First-principles data

- YZr2Ga4 in I4/mmm, #139: DFT (r2SCAN) wavelength at the reflectance minimum 400 nm, reflectivity at the dip wavelength 43 %